DFT results

formula & space group & functional & result \\
\hline
Bi4O4I3Br & Pm, No. 6 & r2SCAN & density 7.371 g/cm³; mean distance to the nearest neighbour 2.481 Å; lattice constant a 7.547 Å; lattice constant b 4.046 Å; lattice constant c 10.04 Å; β of the conventional cell 90.11 ° \\
CuNiSe2 & P3m1, No. 156 & PBEsol & density 6.455 g/cm³; mean distance to the nearest neighbour 2.321 Å; lattice constant a 3.759 Å; lattice constant c 17.67 Å; mean distance from Se to its 4 nearest neighbours 2.365 Å \\
Li4Ge2Se5S & P1, No. 1 & PBE & density 3.498 g/cm³; mean distance to the nearest neighbour 2.409 Å; lattice constant a 6.731 Å; lattice constant b 6.912 Å; lattice constant c 7.195 Å; mean distance from S to its 4 nearest neighbours 2.487 Å \\
TaVMo8Ge3Si3 & C2 & r2SCAN & density 9.256 g/cm³; mean distance to the nearest neighbour 2.534 Å; lattice constant a 10.91 Å; lattice constant b 9.751 Å; lattice constant c 4.918 Å; β of the conventional cell 116.8 ° \\
B8AsP3Sb4 & I-4m2, No. 119 & PBEsol & density 5.216 g/cm³; mean distance to the nearest neighbour 2.065 Å; lattice constant a 6.913 Å; lattice constant c 9.878 Å; mean distance from As to its 4 nearest neighbours 2.096 Å; mean distance from P to its 4 nearest neighbours 2.020 Å \\
CuSeS & Pmn21, No. 31 & PBE & density 5.269 g/cm³; mean distance to the nearest neighbour 2.287 Å; lattice constant a 3.705 Å; lattice constant b 4.908 Å; lattice constant c 6.052 Å; mean distance from S to its nearest neighbour 2.213 Å \\
Ti3Al2N5 & C2/m, No. 12 & r2SCAN & density 4.912 g/cm³; mean distance to the nearest neighbour 2.041 Å; lattice constant a 9.874 Å; lattice constant b 2.920 Å; lattice constant c 7.227 Å; β of the conventional cell 119.7 ° \\
LaYN2 & P4/mmm, No. 123 & r2SCAN & density 6.343 g/cm³; mean distance to the nearest neighbour 2.557 Å; mean distance from La to its 6 nearest neighbours 2.558 Å; mean distance from Y to its 6 nearest neighbours 2.558 Å \\
TaNbP2O10 & P4mm, No. 99 & PBE & density 4.746 g/cm³; mean distance to the nearest neighbour 1.612 Å; lattice constant a 6.498 Å; lattice constant c 4.107 Å; mean distance from Nb to its nearest neighbour 1.769 Å; mean distance from Ta to its nearest neighbour 1.816 Å \\
Mg2ZnCdW4O16 & C2, No. 5 & PBEsol & density 7.413 g/cm³; mean distance to the nearest neighbour 1.889 Å; lattice constant a 9.516 Å; lattice constant b 11.52 Å; lattice constant c 6.834 Å; β of the conventional cell 133.2 ° \\
Cu3Mg2CdP4 & P-42m & PBEsol & density 4.448 g/cm³; mean distance to the nearest neighbour 2.402 Å; lattice constant a 5.571 Å; lattice constant c 5.721 Å; mean distance from Cd to its 8 nearest neighbours 2.703 Å; mean distance from Mg to its 8 nearest neighbours 2.707 Å \\
Pb2Sb3AsO12 & P312, No. 149 & PBEsol & density 6.829 g/cm³; mean distance to the nearest neighbour 2.009 Å; lattice constant a 5.222 Å; lattice constant c 10.78 Å; mean distance from As to its 6 nearest neighbours 1.881 Å; mean distance from Sb to its 6 nearest neighbours 1.996 Å \\
CsYCdN2 & P222 & PBEsol & density 4.791 g/cm³; mean distance to the nearest neighbour 2.495 Å; lattice constant a 5.913 Å; lattice constant b 6.144 Å; lattice constant c 6.911 Å; mean distance from Cs to its 6 nearest neighbours 3.370 Å \\
HfTiNbVO8 & Pm, No. 6 & PBEsol & density 6.211 g/cm³; mean distance to the nearest neighbour 1.969 Å; lattice constant a 4.669 Å; lattice constant b 3.042 Å; lattice constant c 9.378 Å; β of the conventional cell 90.43 ° \\
Mg3ZnO4 & Pm-3m, No. 221 & PBEsol & density 4.433 g/cm³; mean distance to the nearest neighbour 2.116 Å; mean distance from Zn to its 6 nearest neighbours 2.116 Å; mean distance from Mg to its 6 nearest neighbours 2.116 Å \\
CdZnAl4O8 & C2/m, No. 12 & PBE & density 4.732 g/cm³; mean distance to the nearest neighbour 1.887 Å; lattice constant a 10.10 Å; lattice constant b 5.959 Å; lattice constant c 5.802 Å; β of the conventional cell 123.7 ° \\